Computed values

Q: What does r2SCAN give for K3ClBr2 [P-3m1] (P = 0.5 GPa)?
A: The cell volume per atom is 33 Å³ per atom.

Task: estimate the PBEsol result for the iron selenide FeSe [P63/mmc].
Answer: mass density 7.716 g/cc, average distance from each atom to its closest neighbor 2.450 Å, lattice parameter along the a axis 3.708 Å, unit-cell parameter c 4.873 Å and mean Fe-site bond distance (CN = 6) 2.454 Å
In experiments on it, a = 3.61, c = 5.87 Å (NiAs type). In experiments on FeSe (P4/nmm), the density is 6.7 g/cm³ (300 K).

Q: What does r2SCAN+SOC give for V2NbC2 [C2/c]?
A: The E_f is -0.6 eV/atom.

Q: What does HSE06 give for the calcium silver copper sulfide Ca2AgCuS4 [C2/m]?
A: The lowest zone-centre optic mode frequency (negative when imaginary) is 48.11 1/cm.

Task: estimate the HSE06 result for SnPbGe2Si8 [P1].
Answer: calculated energy gap 0.7 eV

Task: estimate the LDA (VWN) result for the Nb-Mo compound Nb5Mo [Cmmm] (uniaxial [010] strain of -3.6%, laterally clamped).
Answer: calculated energy gap 0.0 eV

Task: estimate the r2SCAN result for the magnesium bismuth sulfide MgBi2S6 [C2/m] (remark: doubtful).
Answer: mean clamped-ion dielectric constant 8.154 and orientationally averaged refractive index in the long-wavelength limit 2.856

Q: What does PBEsol give for the Fe-Pd-Pt compound FePdPt2 [P4/mmm] (ε_[110] = -1.5%, uniaxial) (remark: doubtful)?
A: The average Fermi velocity is 2.804 10⁵ m/s and the spin polarization around the Fermi energy is -46.67 %.

Task: estimate the MS-PBEl result for the cadmium bismuth oxide Cd4Bi6O13 [Amm2] (remark: doubtful).
Answer: electron effective mass 0.29 m_e

Q: What does HSE03 give for the tantalum lead phosphide TaPbP [P4/nmm]?
A: The cell volume per atom is 20 Å³ per atom.

Task: estimate the PBEsol result for the bismuth tantalum selenide BiTaSe4 [I41/a].
Answer: electron effective mass 0.44 m_e

Task: estimate the PBEsol result for the Au-Zn compound AuZn3 [P63/mmc] (same cell size and shape as PdZn3).
Answer: phonon-limited basal-plane resistivity at 300 K 4.695 μΩ-cm, ρc (phonon-limited, 300 K) 4.720 μΩ-cm, electron-phonon coupling strength λ 0.283 and average distance an electron travels between collisions at 300 K 19.88 nm

Task: estimate the WC result for the Sc-Mo-Al-Ga compound Sc2MoAl2Ga [C2/m] (+5.4% [010]/[100] shear strain).
Answer: calculated energy gap 0.0 eV

Q: What does WC give for the vanadium nickel silicide V2NiSi2 [P4/mbm] (same cell size and shape as Ti2NiSi2)?
A: The density of states within about 0.2 eV of the Fermi energy is 0.977 states/eV per atom.

Task: estimate the SevenNet-0 (machine-learned potential) result for the palladium oxide Pd3O4 [Cmmm] (remark: doubtful: it relaxed to a cell whose proportions differ from the given one's by over 8%).
Answer: highest Γ-point phonon frequency of the simulation cell 425.3 1/cm

Q: What does vdW-DF-cx give for the barium lanthanum telluride BaLaTe2 [R-3m] (-1% (0001) biaxial strain)?
A: The density of states within about 0.2 eV of the Fermi energy is 0.478 states/eV per atom, the average Fermi velocity is 5.461 10⁵ m/s, the E_strain is 1.213 meV/atom and the mean in-plane stress (negative in compression) is -0.521 GPa.